Computed values

At the DFT-LDA level, the point defect V_Y⁰ in hexagonal MgYZn₄ (P6/mmm, #191) (36-atom simulation cell, with respect to the elemental phases) (remark: doubtful: it includes the strain energy of another functional's geometry) shows a ΔEf of 3.5 eV.
At the r2SCAN+SOC level, the point defect Alᵢ⁰ in rhombohedral Ag₃Al₄ (R3, #146) (28-atom supercell, Al-rich conditions) (remark: doubtful: it includes the strain energy of another functional's geometry) shows a ΔEf of 2.4 eV.
At the HSE06 hybrid DFT level, a neutral Ge-on-Ni antisite (next to 6 Ga, 1 Ge and 6 Ni) in Ni4Ga3Ge (R3) (32-atom cell, from the pure elements) (remark: doubtful: it includes the strain energy of another functional's geometry) shows a ΔEf of 3.0 eV.
According to PET-OMat-S (machine-learned potential), the point defect Mg_Rh⁰ in hexagonal Al₃Mg₂Rh (P6₃/mmc, #194) (36-atom simulation cell, with respect to the elemental phases) has a ΔEf of 3.1 eV.
According to GGA-PBEsol, the point defect Krᵢ⁰ in cubic F₃FrSr (Pm3̄m, #221) (35-atom simulation cell, with respect to the elemental phases) has a ΔEf of 1.8 eV.
According to GGA-PBEsol, the point defect Sb_Bi⁰ in cubic BiPtSb (P2₁3, #198) (24-atom simulation cell, with respect to the elemental phases) has a ΔEf of -0.3 eV.
According to r2SCAN+rVV10, a neutral Y interstitial in YAuO2 (R-3m) (28-atom cell, from the pure elements) has a ΔEf of -2.2 eV.
At the r2SCAN meta-GGA level, the point defect Si_As⁰ in hexagonal As₃MgRh₆Si (P6̄m2, #187) (33-atom simulation cell, with respect to the elemental phases) shows a ΔEf of -0.6 eV.
At the PET-OMat-S (machine-learned potential) level, the point defect Co_Cu⁰ (next to 4 Co, 4 Cu and 4 Pt) in orthorhombic Co₃Cu₃Pt₂ (Pmmm, #47) (32-atom simulation cell, with respect to the elemental phases) shows a ΔEf of 0.0 eV.
According to DFT-LDA, a neutral Fe vacancy in V2Fe3Ge (P63/mmc) (36-atom cell, from the pure elements) (remark: doubtful: it includes the strain energy of another functional's geometry) has a ΔEf of 2.0 eV.
According to GGA-PBEsol, a neutral S vacancy (site 1 of 4) in Cd4SnS4Se (Cm) (30-atom cell, from the pure elements) has a ΔEf of 2.6 eV.
According to GGA-PBEsol, a neutral Mg-on-Ga antisite (8-fold site) in MgRu4FeGa2 (P4/mmm) (32-atom cell, from the pure elements) (remark: not the ground state) has a ΔEf of 1.5 eV.
At the GGA-PBEsol level, the point defect V_Cd⁰ in wurtzite-stannite CdGeLi₂S₄ (32-atom simulation cell, with respect to the elemental phases) shows a ΔEf of 4.3 eV.
At the PET-OMat-S (machine-learned potential) level, the point defect V_Co⁰ (site 1 of 3) in monoclinic Co₃Y (C2/m, #12) (36-atom supercell, Y-rich conditions) shows a ΔEf of 1.4 eV.
At the GGA-PBEsol level, the point defect Si_Ta⁰ (site 2 of 2) in trigonal C₆Si₃Ta₂Ti (P3m1, #156) (36-atom simulation cell, with respect to the elemental phases) shows a ΔEf of -0.4 eV.
According to r2SCAN meta-GGA, the point defect V_Ga⁰ (next to 1 P and 3 Sb) in trigonal Ga₂In₂PSb₃ (P3m1, #156) (32-atom simulation cell, with respect to the elemental phases) (remark: doubtful) has a ΔEf of 2.6 eV.
At the r2SCAN meta-GGA level, a neutral Ga-on-Sb antisite (site 1 of 5) in Ga3Al3AsSb5 (P3m1) (36-atom cell, from the pure elements) shows a ΔEf of 1.6 eV.
According to GGA-PBEsol, the point defect V_Zr⁰ in trigonal GeSi₂Ti₃Zr₃ (P31m, #157) (27-atom simulation cell, with respect to the elemental phases) has a ΔEf of 4.7 eV.
At the GGA-PBEsol level, a neutral Cu vacancy in CuBSSe (I212121) (32-atom cell, from the pure elements) shows a ΔEf of 0.4 eV.
According to WC, the point defect V_Sn⁰ (site 3 of 3) in monoclinic Ge₅Sn₃ (Cm, #8) (32-atom supercell, Ge-rich conditions) (remark: doubtful: it includes the strain energy of another functional's geometry) has a ΔEf of 2.1 eV.
According to HSE06 hybrid DFT, a neutral H interstitial in BaGa3Al4 (P4/mmm) (32-atom cell, from the pure elements) (remark: doubtful: it includes the strain energy of another functional's geometry) has a ΔEf of 0.6 eV.
At the GGA-PBEsol level, a neutral Rb vacancy in RbNaMg2P2 (P4mm) (24-atom cell, from the pure elements) shows a ΔEf of 2.2 eV.
At the GGA-PBEsol level, a neutral Si vacancy in Sn2GeSiO8 (P2/m) (48-atom cell, from the pure elements) shows a ΔEf of 13.1 eV.
According to HSE06 hybrid DFT, the point defect Pb_Ba⁰ (site 1 of 2) in orthorhombic Ba₃O₉PbTi₂ (Amm2, #38) (30-atom simulation cell, with respect to the elemental phases) (remark: doubtful: it includes the strain energy of another functional's geometry) has a ΔEf of 4.5 eV.